First-principles data

| Crystal | Case | Theory | Remark | Result |
|---|---|---|---|---|
| clean (110) facet of W | reaction C5H7N2* + H2O → IMe + OH* at a full inhibitor layer of 1,3-dimethylimidazol-2-ylidene (bound by IMe → C5H7N2* + ½ H2; 3.4 per nm²), surface cell area 1.48 nm², p = 10 Pa | transition-state theory on r2SCAN+rVV10 | this method missed its lab check on layers' densities and losses; other bonds change too | 250 °C desorption rate constant of the gaseous product, as log10(k/s⁻¹) 3.7; log10 of the reaction probability per impingement at T = 250 °C -7.6 |
| amorphous HfO$_{2}$ surface with an OH density of 6.7 nm⁻² | reaction O-H* + ZrCl4 → O-ZrCl3* + HCl at a full inhibitor layer of (dimethylamino)trimethylsilane (bound by SiMe3(NMe2) + H* → SiC3H9* + C2H7N; 2.5 per nm²), slab cell with a surface area of 1.19 nm² | ωB97M-V//r2SCAN+rVV10 | not checked against measurements; one patch of a glass that a learned potential made | ΔE$_{TS}$ (vs. separated reactants) -0.53 eV; barrier height measured from the adsorbed state 1.02 eV; shift of the transition-state energy by the inhibitor, inhibited less uninhibited surface, each at its best site 1.13 eV; ΔE$_{rxn}$ (separated reactants → adsorbed products) -0.84 eV; reaction energy to the fully separated products, referenced to the separated reactants -0.60 eV |
| amorphous WO3 with 4.1 OH per nm² (a model of tungsten's native oxide) | reaction O-[C6H11]* + Ru(EtCp)2 → O-Ru(EtCp)* + [C6H11]EtCp (Ru(EtCp)2 = bis(ethylcyclopentadienyl)ruthenium) at a full inhibitor layer of 3-hexyne (bound by hexyne + H* → C6H11*; 2.7 per nm²), less one molecule per cell,, 1.46 nm² cell, gas at 10 Pa | transition-state theory on HSE06-D3(BJ)//r2SCAN+rVV10 | not checked against measurements; from a constrained structure, not a true saddle; one patch of a glass that a learned potential made; with estimated vibrations | log10[k(250 °C)/s⁻¹] for the adsorbed precursor state reacting -41.3 |
| clean (111) facet of Cu | reaction Ru(tmm)(CO)3 → Ru(CO)3* + tmm* (Ru(tmm)(CO)3 = tricarbonyl(trimethylenemethane)ruthenium) at a full inhibitor layer of butyltrihydroxysilane (bound by Si(nBu)(OH)3 → SiC4H11O3* + ½ H2; 5.4 per nm²), slab cell with a surface area of 1.48 nm² | optB88-vdW//r2SCAN+rVV10 | not checked against measurements; a surface atom is drawn up, over an unknown barrier; from a constrained structure, not a true saddle; its electronic state is in doubt; the reference layer relaxed to a lower form | ΔE$_{TS}$ (vs. separated reactants) 3.35 eV; barrier height measured from the adsorbed state 3.78 eV; shift of the transition-state energy by the inhibitor, inhibited less uninhibited surface, each at its best site 3.45 eV |
| bare Ru(0001) | reaction Ru(tmm)(CO)3 → C7H5O3Ru* + H* (by C-H scission; Ru(tmm)(CO)3 = tricarbonyl(trimethylenemethane)ruthenium) at a full inhibitor layer of 1-hexene (bound by BuCHCH2 → C6H11* + ½ H2; 4.4 per nm²), 1.57 nm² cell, gas at 10 Pa | transition-state theory on r2SCAN+rVV10 | not checked against measurements; an unconfirmed saddle; the inhibitors move aside, over an unknown barrier; with estimated vibrations | log10[k(250 °C)/s⁻¹] for the adsorbed precursor state reacting -6.8 |
| hydroxylated monoclinic ZrO2(-111), with 4.5 bridging OH per nm², carrying the product of O-H* + Mo(NtBu)2(NMe2)2 → O-Mo(NtBu)2(NMe2)* + HNMe2 | H2 adsorbed, slab cell with a surface area of 1.33 nm² | transition-state theory on optB88-vdW//r2SCAN+rVV10 | not checked against measurements | activation energy of non-dissociative desorption at 250 °C (Arrhenius) 0.02 eV; log10 of the rate constant for non-dissociative desorption in s⁻¹ at 150 °C 12.7; log10 of the rate constant for non-dissociative desorption in s⁻¹ at 250 °C 12.7; log10 of the rate constant for non-dissociative desorption in s⁻¹ at 350 °C 12.8; log10 of the rate constant for non-dissociative desorption in s⁻¹ at 450 °C 12.8 |
| pristine (100) surface of TiN | reaction RuCpEt(CO)2 → RuC9H10O2* (in which its C bonds to the surface's N; RuCpEt(CO)2 = dicarbonyl(cyclopentadienyl)(ethyl)ruthenium), surface cell area 1.16 nm², p = 10 Pa | transition-state theory on optB88-vdW//r2SCAN+rVV10 | r2SCAN+rVV10 missed its lab check on sticking probabilities; the saddle may be that of another motion | log10[k(250 °C)/s⁻¹] for the adsorbed precursor state reacting 4.5 |
| clean (0001) facet of Co | reaction Co(CO)3(NO) → Co(CO)3* + NO*, slab cell with a surface area of 0.84 nm² | optB88-vdW//r2SCAN+rVV10 | not checked against measurements | reaction energy from the separated reactants to the adsorbed products, with the surface annealed -2.53 eV |
| amorphous Si$_{3}$N$_{4}$ film surface with NH$_{2}$ and NH site densities of 4.3 and 4.3 nm⁻², respectively | reaction N-H* + MoCl5 → N-MoCl4* + HCl at a full inhibitor layer of phenol (bound by phenol → C6H5O* + H*; 1.7 per nm²), less one molecule per cell,, surface cell area 1.16 nm², p = 10 Pa | transition-state theory on HSE06-D3(BJ)//r2SCAN+rVV10 | not checked against measurements; its edge-sharing tetrahedra may be unusually reactive; its electronic state is in doubt; one patch of a glass that a learned potential made; the slab has a lower form; with estimated vibrations | common logarithm of the net per-site reaction rate in s⁻¹ at 250 °C, competition from other reactions ignored 4.1; common logarithm of the net per-site reaction rate in s⁻¹ at 400 °C, competition from other reactions ignored 4.1; common logarithm of the net per-site reaction rate in s⁻¹ at 550 °C, competition from other reactions ignored 3.9 |
| clean (111) facet of Pt | H2 adsorbed on a full inhibitor layer of 3-hexyne (bound by hexyne → C6H9* + ½ H2; 3.0 per nm²), surface cell area 1.67 nm², p = 10 Pa | transition-state theory on rev-vdW-DF2//r2SCAN+rVV10 | r2SCAN+rVV10 missed its lab check on layers' densities and losses | log₁₀ of the equilibrium fractional surface coverage of the undissociated molecule at 250 °C, reactions excluded -7.1 |
| amorphous Al2O3 with 7.2 OH per nm², carrying the product of O-H* + RuCpEt(CO)2 → O-RuEt(CO)2* + CpH | reaction RuEt(CO)2* + H2 → RuH(CO)2* + C2H6, surface cell area 1.11 nm², p = 10 Pa | transition-state theory on optB88-vdW//r2SCAN+rVV10 | not checked against measurements; a higher saddle may lie on the way; one patch of a glass that a learned potential made; the precursor's own reaction is doubtful; the slab has a lower form | common logarithm of the net per-site reaction rate in s⁻¹ at 150 °C, competition from other reactions ignored -5.8; common logarithm of the net per-site reaction rate in s⁻¹ at 250 °C, competition from other reactions ignored -4.2; common logarithm of the net per-site reaction rate in s⁻¹ at 350 °C, competition from other reactions ignored -3.2; common logarithm of the net per-site reaction rate in s⁻¹ at 450 °C, competition from other reactions ignored -2.4 |
| bare Mo(110) | reaction MoF6 → MoF5* + F* at a full inhibitor layer of aniline (bound by aniline → C6H6N* + ½ H2; 2.6 per nm²), 1.54 nm² cell | optB88-vdW//r2SCAN+rVV10 | not checked against measurements; the adsorbed precursor is ionized, so this holds only at about one per cell; the inhibitors move aside, over an unknown barrier | barrier height measured from the adsorbed state 1.42 eV |
| Si$_{0.5}$Ge$_{0.5}$(100) with OH on the Si end and H on the Ge end of each dimer, placed on alternate sides of the row | reaction Mo(CO)6 → Mo(CO)5* + CO, slab cell with a surface area of 1.22 nm² | r2SCAN+rVV10 | one random arrangement of the alloy | Mo–O separation at the saddle point for the bond that forms 2.69 Å; d$_{TS}$(Mo–C) of the bond cleaved in the reaction 2.73 Å; lower bound on the imaginary frequency of the transition state 117 cm⁻¹; zero-point correction to the activation energy measured from the separated reactants -0.01 eV |
| amorphous SiO2 with 4.1 OH per nm² | reaction O-H* + AlH3(NMe3) → O-AlH2(NMe3)* + H2 (AlH3(NMe3) = trihydrido(trimethylamine)aluminium) at a full inhibitor layer of (dimethylamino)trimethylsilane (bound by SiMe3(NMe2) + H* → SiC3H9* + C2H7N; 2.8 per nm²), less one molecule per cell,, 1.45 nm² cell | ωB97M-V//r2SCAN+rVV10 | not checked against measurements; one patch of a glass that a learned potential made; the slab has a lower form | ΔE$_{TS}$ (vs. separated reactants) 0.23 eV; barrier height measured from the adsorbed state 0.90 eV; shift of the transition-state energy by the inhibitor, inhibited less uninhibited surface, each at its best site 0.81 eV; ΔE$_{rxn}$ (separated reactants → adsorbed products) -1.68 eV; reaction energy to the fully separated products, referenced to the separated reactants -1.82 eV |
| amorphous Ta$_{2}$O$_{5}$ with 4.7 OH/nm² after O-H* + Ru(cymene)(chd) → O-Ru(cymene)(chd·H)* | reaction Ru(cymene)(chd·H)* + H2 → Ru(chd·H)(H2)* + cymene (with the co-reactant's H-H bond parted), slab cell with a surface area of 1.27 nm² | r2SCAN+rVV10 | not checked against measurements; one patch of a glass that a learned potential made; the slab has a lower form | ΔE$_{rxn}$ (separated reactants → adsorbed products) 0.02 eV; reaction energy to the fully separated products, referenced to the separated reactants 1.08 eV; byproduct desorption energy, E$_{des}$ 1.06 eV |
| a-MoO$_{3}$ surface (4.1 OH nm⁻²) representing the native oxide of molybdenum | tetrakis(dimethylamido)hafnium adsorbed on a full inhibitor layer of butylphosphonic acid (bound by BuPO3H2 + OH* → PC4H10O3* + H2O; 3.4 per nm²), less one molecule per cell,, slab cell with a surface area of 1.46 nm² | rev-vdW-DF2//r2SCAN+rVV10 | not checked against measurements; its electronic state is in doubt; may be too low, as electrons probably enter the slab's coarsely sampled conduction band; one patch of a glass that a learned potential made; the reference layer relaxed to a lower form | adsorption energy for molecular (undissociated) adsorption, negative if favorable -1.58 eV |
| Si(100)-(2×1):NH$_{2}$,H (one pair per dimer, NH$_{2}$ confined to one side of the dimer row) | HfCl4 adsorbed on a full inhibitor layer of butanethiol (bound by BuSH + NH2* → C4H9S* + NH3; 3.4 per nm²), slab cell with a surface area of 1.18 nm² | rev-vdW-DF2//r2SCAN+rVV10 | not checked against measurements | adsorption energy for molecular (undissociated) adsorption, negative if favorable -0.75 eV |
| amorphous-like RuO$_{2}$ layer on Ru(0001) with 3.8 surface OH per nm² (modelling Ru's native oxide) | reaction hexyne → C6H10* (in which its C bonds to the surface's O; hexyne = 3-hexyne), surface cell area 1.57 nm², p = 10 Pa | transition-state theory on r2SCAN+rVV10 | this method missed its lab check on sticking probabilities; one patch of a glass that a learned potential made; with estimated vibrations | common logarithm of the net per-site reaction rate in s⁻¹ at 150 °C, competition from other reactions ignored -0.2; common logarithm of the net per-site reaction rate in s⁻¹ at 250 °C, competition from other reactions ignored 0.6; common logarithm of the net per-site reaction rate in s⁻¹ at 350 °C, competition from other reactions ignored 0.4; common logarithm of the net per-site reaction rate in s⁻¹ at 450 °C, competition from other reactions ignored 0.2 |
| Ge(100)-(2×1), with one H on each dimer atom | tricarbonyl(trimethylenemethane)ruthenium adsorbed, 1.28 nm² cell | r2SCAN+rVV10 | - | shortest Ru–H distance between the molecule and the surface (Ru in the molecule, H in the surface) 3.31 Å |
| pristine (100) surface of TiC | reaction Ru(EtCp)2 → C14H17Ru* + H* (by C-H scission; Ru(EtCp)2 = bis(ethylcyclopentadienyl)ruthenium) at a full inhibitor layer of butanethiol (bound by BuSH → C4H9S* + H*; 2.5 per nm²), slab cell with a surface area of 1.21 nm² | r2SCAN+rVV10 | an unconfirmed saddle | transition-state Bader charge of the reacting Ti atom 1.75 e; transition-state Bader charge of the reacting H atom 0.02 e |
| wurtzite CoO(0001) with 5.7 bridging OH per nm² (a model of cobalt's native oxide) | reaction O-H* + Hf(NMe2)4 → O-Hf(NMe2)3* + HNMe2 (Hf(NMe2)4 = tetrakis(dimethylamido)hafnium) at a full inhibitor layer of (dimethylamino)trimethylsilane (bound by SiMe3(NMe2) + H* → SiC3H9* + C2H7N; 2.8 per nm²), 1.40 nm² cell | rev-vdW-DF2//r2SCAN+rVV10 | not checked against measurements; a product has no bond to the surface, and might desorb; a surface atom is drawn up, over an unknown barrier; this method nearly closes the oxide's gap | ΔE$_{rxn}$ (separated reactants → adsorbed products) 0.45 eV; reaction energy to the fully separated products, referenced to the separated reactants 1.16 eV |
| bare c-TaN(100) (distorted) | reaction HfCpCl3 → C5H4Cl3Hf* + H* (by C-H scission, with the H going to the surface's N; HfCpCl3 = trichloro(cyclopentadienyl)hafnium), slab cell with a surface area of 1.54 nm² | rev-vdW-DF2//r2SCAN+rVV10 | not checked against measurements; a structure isn't fully relaxed; its electronic state is in doubt; the ideal slab's distortion is peculiar to this cell | reaction energy from the separated reactants to the adsorbed products, with the surface annealed -2.55 eV |
| clean Cu(110) vs. methylated amorphous SiO$_{2}$ as a proxy for SiOCH, with Si-CH$_{3}$ and OH densities of 2.8 and 1.4 nm⁻² | initial uptake of bis(ethylcyclopentadienyl)ruthenium with no inhibitor, 10 Pa precursor partial pressure | transition-state theory on rev-vdW-DF2//r2SCAN+rVV10 (no better than guessing on published processes) | this method missed its lab check on sticking probabilities; first steps on ideal surfaces, not a film's selectivity; one patch of a glass that a learned potential made; the slab may have a lower form; this approach missed its lab check on selectivity; uptake on Cu(110) may be too high; uptake on SiOCH may be too high | lg of the substrate-to-substrate uptake rate ratio, Cu(110) divided by SiOCH, T = 250 °C 13.6; lg of the substrate-to-substrate uptake rate ratio, Cu(110) divided by SiOCH, T = 350 °C 10.8 |